HISS gives amorphous indium gallium zinc oxide (In:Ga:Zn = 1:1:4 in atomic ratio) with interstitial hydrogen (site mean, EF set to the CBM, μ = ½E(H2)) (remark: a learned potential made the glass; not checked against measurements) a formation energy at charge +1 of -0.30 eV and an E_f (q = -1, hydride only at q = -1) of 0.59 eV. optB88-vdW//rev-vdW-DF2 predicts that Ru(CH2C(CH)CH2)(CO)3 adsorbed on a (0001)-oriented ruthenium substrate (remark: the same calculation in rev-vdW-DF2 missed its lab check; a ligand is bound by another atom than usual) has a formation energy taking Ru(s), CH4(g), H2O(g) and H2(g) as the reference states of 6.52 eV. HSE06 (relaxed in HSE06) gives an interstitially incorporated O2 molecule in amorphous-phase InGaZnO4 (cavity-adjacent position occupied in the 0 charge state by spin-triplet O2, both O atoms uncoordinated by metal, εF at the CBM, chemical potential taken from O2 gas) (remark: a learned potential made the glass; not checked against measurements, and a related check on crystals missed; without dispersion; one site in one model) a formation energy at charge -1 of 0.17 eV. optB88-vdW//rev-vdW-DF2 predicts that OSiO adsorbed on the Al/Sc-terminated Al3Sc(111) surface (remark: the same calculation in rev-vdW-DF2 missed its lab check) has an E_form (ref. H2O(g), SiH4(g), H2(g)) of -3.50 eV. rev-vdW-DF2 gives Ti(N(CH3)2)2(NH2)Cl2 adsorbed on N/Ti-terminated TiN(100) (remark: this method missed its lab check) an E_f [Ti(s)/CH4(g)/NH3(g)/HCl(g)/H2(g) references] of -4.02 eV. r2SCAN+rVV10//rev-vdW-DF2 gives EtCp adsorbed on Rh(211) (remark: the same calculation in rev-vdW-DF2 missed its lab check; the slab's lower magnetic state isn't used) a ΔEf [CH4(g)/H2(g) reference] of 4.97 eV. HISS gives substitutional N at the O site in a-InGaZnO with In:Ga:Zn = 3:2:1 (relative to half a molecule each of N2 and O2, electron chemical potential at the CBM, O site originally bonded to In at 2.08, 2.13 and 2.27 Å) (remark: a learned potential made the glass; not checked against measurements, and a related check on crystals missed; a single hole may be bound too weakly; one site in one model) a formation energy at charge 0 of 4.64 eV. rev-vdW-DF2 gives CCHCHCCC adsorbed on the Al/Ir-terminated IrAl(110) surface (remark: this method missed its lab check) a ΔEf [CH4(g)/H2(g) reference] of 8.49 eV. RPBE//rev-vdW-DF2 predicts that WCp2 adsorbed on W(110) (remark: the same calculation in rev-vdW-DF2 missed its lab check) has a formation energy E_f with respect to solid tungsten and gaseous CH4 and H2 of 11.59 eV. HSE06 (relaxed in HSE06) gives substitutional F at the O site in a-InGaZnO with In:Ga:Zn = 2:1:2 (mean across sites, EF at CBM, reservoirs ½F2 and ½O2) (remark: a learned potential made the glass; not checked against measurements; some sites trap no further electrons) a formation energy at charge +1 of -0.94 eV. optB88-vdW//rev-vdW-DF2 gives Ir(PF3)3 adsorbed on Ir(111) (remark: the same calculation in rev-vdW-DF2 missed its lab check; some starts fell apart, so it may be short-lived) a formation energy taking Ir(s), HF(g), PH3(g) and H2(g) as the reference states of -8.52 eV. HISS predicts that amorphous indium gallium oxide (In:Ga = 3:1 in atomic ratio) with interstitial oxygen (site hosting a peroxide (O₂²⁻) unit at defect charge 0, one O lying 2.20 and 2.24 Å from two In, the other 1.89 Å from Ga and 2.14 Å from In, electron chemical potential at the CBM, ½O2 reference state) (remark: a learned potential made the glass; not checked against measurements, and a related check on crystals missed; one site in one model) has a formation energy at charge 0 of 0.53 eV and a formation energy at charge -2 of -1.47 eV. HSE06 predicts that substitutional Cl at the O site in a-InGaZnO with In:Ga:Zn = 5:1:6 (O site, pre-defect bonds 1.90/1.93 Å to Zn and 2.09 Å to In, EF = EC, vs. ½Cl2 and ½O2) (remark: a learned potential made the glass; not checked against measurements; one site in one model; the ion has left its site, so it's more like an interstitial near a neutral vacancy; includes a lasting rearrangement of the glass) has a formation energy at charge -1 of 3.33 eV. r2SCAN+rVV10//rev-vdW-DF2 gives WF adsorbed on the Si-terminated (112) surface of tetragonal WSi2 (remark: the same calculation in rev-vdW-DF2 missed its lab check) a formation energy E_f with respect to solid tungsten and gaseous HF and H2 of -0.91 eV. optB88-vdW//rev-vdW-DF2 predicts that Cp adsorbed on N-terminated ε-TaN(10-11) (remark: the same calculation in rev-vdW-DF2 missed its lab check) has a ΔEf [CH4(g)/H2(g) reference] of 3.67 eV. RPBE//rev-vdW-DF2 gives N(CH3)2 adsorbed on the Si-terminated (112) surface of tetragonal MoSi2 (remark: the same calculation in rev-vdW-DF2 missed its lab check) an E_form (ref. CH4(g), NH3(g), H2(g)) of 1.52 eV. HSE06 predicts that the N dopant at the O site of amorphous In-Zn-O with cation ratio In:Zn = 1:2 (O site with d(O–Zn) = 1.96 Å and d(O–In) = 2.22, 2.23, 2.26 Å in the defect-free cell, εF at CBM, μ = ½E(N2) and ½E(O2)) (remark: a learned potential made the glass; not checked against measurements, and a related check on crystals missed; one site in one model) has a formation energy at charge +1 of 5.69 eV and a formation energy at charge -1 of 3.95 eV. rev-vdW-DF2 gives Ir(CH2CHCH2)(CO) adsorbed on Si-terminated IrSi(011) (axes b < a < c) (remark: this method missed its lab check) a formation energy taking Ir(s), CH4(g), H2O(g) and H2(g) as the reference states of 3.39 eV. optB88-vdW//rev-vdW-DF2 predicts that SiH2CH3 adsorbed on Sc/Si-terminated ScSi(010) (axes c < a < b) (remark: the same calculation in rev-vdW-DF2 missed its lab check; the program warned about an electronic state) has an E_form (ref. CH4(g), SiH4(g), H2(g)) of -0.71 eV. RPBE//rev-vdW-DF2 gives CHCC adsorbed on Si-terminated CoSi2(111) precovered with 8.1 O per nm² (A = 1.12 nm²) (remark: the same calculation in rev-vdW-DF2 missed its lab check on clean surfaces; the surface itself rearranges; the layer rearranges into a lower form than its reference; an adsorbed state may be short-lived; the layer has a lower arrangement that the search missed; the search may have missed a lower arrangement of the layer; may include a further rebuilding of the surface) a ΔEf [CH4(g)/H2(g) reference] of 4.91 eV and a coverage-induced change in adsorption energy from the clean surface (positive if weaker) of -1.08 eV. rev-vdW-DF2 gives Ti(N(CH3)2)2Cl adsorbed on Si-terminated C49-TiSi2(021) (axes a < c < b) (remark: this method missed its lab check) an E_f [Ti(s)/CH4(g)/NH3(g)/HCl(g)/H2(g) references] of -0.55 eV. DD-PBE0 gives an interstitial N2 molecule in amorphous In-Ga-Zn oxide (In:Ga:Zn = 2:1:3) (at a site beside a void where it rests at charge 0 as an N2 molecule, with N bonded to no metal, and N bonded to Zn at 2.20 Å, Fermi level at the conduction band minimum, against N2 gas) (remark: a learned potential made the glass; not checked against measurements; without dispersion; one site in one model) a formation energy at charge 0 of 1.77 eV. optB88-vdW//rev-vdW-DF2 gives cyclo[CH(O)CHCHCHCHCHCHCH](ads) on Cu(111) (remark: the same calculation in rev-vdW-DF2 missed its lab check) an E_form (ref. H2O(g), CH4(g), H2(g)) of 9.96 eV. HSE06 (relaxed in HSE06) gives the F dopant at the O site of amorphous Ga-Zn-O with cation ratio Ga:Zn = 1:2 (O site with d(O–Ga) = 1.89 Å and d(O–Zn) = 1.96, 2.01, 2.02 Å in the defect-free cell, εF at CBM, μ = ½E(F2) and ½E(O2)) (remark: a learned potential made the glass; not checked against measurements; one site in one model) a formation energy at charge +1 of -0.68 eV. RPBE//rev-vdW-DF2 predicts that cyclo[C(CCH)CCHCHCHCH] adsorbed on Mo(110) precovered with 10.7 O per nm² (A = 1.12 nm²) (remark: the same calculation in rev-vdW-DF2 missed its lab check on clean surfaces; the layer rearranges into a higher form than its reference, and a lower one may exist; the layer has a lower arrangement that the search missed) has a ΔEf [CH4(g)/H2(g) reference] of 10.57 eV and a coverage-induced change in adsorption energy from the clean surface (positive if weaker) of 1.53 eV. r2SCAN+rVV10//rev-vdW-DF2 predicts that surface-bound SiH2I on silicon-terminated NbSi2(10-12) (remark: the same calculation in rev-vdW-DF2 missed its lab check; a bond is so stretched that an adsorbate may be little more than its pieces) has an E_form (ref. SiH4(g), HI(g), H2(g)) of -2.06 eV. optB88-vdW//rev-vdW-DF2 predicts that surface-bound NH2 on aluminum-terminated Al3Ta(110) (remark: the same calculation in rev-vdW-DF2 missed its lab check) has a ΔEf [NH3(g)/H2(g) reference] of -1.26 eV. rev-vdW-DF2 gives CH3CH(CH3)N/Ni(111) (remark: this method missed its lab check) an E_form (ref. CH4(g), NH3(g), H2(g)) of 1.28 eV. rev-vdW-DF2 predicts that Ta(N(CH3)2)2* on Si-terminated TaSi2(10-12) (remark: this method missed its lab check) has a formation energy taking Ta(s), CH4(g), NH3(g) and H2(g) as the reference states of 1.54 eV. r2SCAN+rVV10//rev-vdW-DF2 gives SiClCH3 adsorbed on Ru/Si-terminated CsCl-type RuSi(110) (remark: the same calculation in rev-vdW-DF2 missed its lab check) a formation energy ΔEf with respect to gaseous CH4, SiH4, HCl and H2 of -1.69 eV. HISS predicts that an interstitial N2 molecule in amorphous In-Ga oxide (In:Ga = 1:2) (at a site beside a void where it rests at charge 0 as an N2 molecule, with N bonded to In at 2.55 Å, and N bonded to Ga at 2.12 Å, Fermi level at the conduction band minimum, against N2 gas) (remark: a learned potential made the glass; not checked against measurements; without dispersion; one site in one model) has a formation energy at charge 0 of 2.15 eV. rev-vdW-DF2 predicts that Hf(cyclo[C(CH2)CHCHCHCH]) adsorbed on Si-terminated HfSi(210) (axes b < c < a) (remark: this method missed its lab check) has a formation energy E_f with respect to solid hafnium and gaseous CH4 and H2 of 5.10 eV.